We ran PBEsol on rescaled r²SCAN geometries on the V_Si–C complex in orthorhombic ZrSi2 (space group Cmcm) (minimum-energy site among the crystallographically distinct Si positions) (remark: not checked against measurements) and found that its base-10 logarithm of the number of vacancies per host atom needed to bind half of the carbon atoms at 100 °C is -25.6, its base-10 logarithm of the number of vacancies per host atom needed to bind half of the carbon atoms at 400 °C is -14.7 and its base-10 logarithm of the number of vacancies per host atom needed to bind half of the carbon atoms at 800 °C is -9.6. We ran r²SCAN on the V_Ta–C complex in hexagonal TaB2 (space group P6/mmm) (remark: not checked against measurements; the real crystal is probably full of vacancies, unlike this ideal one) and found that its base-10 logarithm of the number of vacancies per host atom needed to bind half of the carbon atoms at 100 °C is -14.4, its base-10 logarithm of the number of vacancies per host atom needed to bind half of the carbon atoms at 400 °C is -8.5 and its base-10 logarithm of the number of vacancies per host atom needed to bind half of the carbon atoms at 800 °C is -5.7.